DFT results

1. In2AlN3 [P-3m1], (11-20) surface, 6.3 Å film: r2SCAN specific surface energy 1.70 J/m²
2. Rb4Au2O(010) surface [C2/m], 4.3 Å film: r2SCAN specific surface energy 0.18 J/m²
3. L21 GdPd2In(110) surface, 9.5 Å film: PBEsol specific surface energy 1.02 J/m²
4. ScPtSn [P63mc], (10-10) surface, 7.8 Å film: MACE-MPA-0 (machine-learned potential) specific surface energy 1.39 J/m²